First-principles data

| formula | case | method | remark | new N-Si bond length in the product [Å] | new H-Si bond length in the product [Å] |
|---|---|---|---|---|---|
| clean Si(001)-2x1, rebonded SB-stepped | reaction NH3(g) → NH2* + H* (dissociative adsorption) at the two atoms of the upper terrace's last dimer (bare Si and bare Si), 4.73 nm² simulation cell | r²SCAN+rVV10 | the steps were kept buckled, though a level form with spins is lower in some methods | 1.72 | 1.49 |